First-principles data

Within transition-state theory on RPBE with r²SCAN+rVV10's prefactor, one Mn adatom on strained Cu(100) (εxx = εyy = +3%) (remark: not checked against measurements) is found to have an adatom hop rate per path along the easy diffusion direction at 25 °C of 43000 s⁻¹, an adatom hop rate per path along the easy diffusion direction at 100 °C of 1.7e+06 s⁻¹, an adatom hop rate per path along the easy diffusion direction at 250 °C of 1.1e+08 s⁻¹ and an adatom hop rate per path along the easy diffusion direction at 400 °C of 1.1e+09 s⁻¹.